Calculated properties

HSE06+SOC predicts that trigonal Ag2As2BaSr (space group P-3m1) has a S_undoped(600 K) with DOS scattering of 14 μV/K.

r2SCAN meta-GGA predicts that hexagonal Hg3Sr (space group P63/mmc) has a Vzz(Hg) of 9.08 ×10²¹ V/m², a Hg quadrupolar asymmetry parameter ηQ of 0.53, a magnitude of the Hg quadrupole coupling constant of 85.0 MHz and a highest NQR transition frequency for Hg of 44.5 MHz.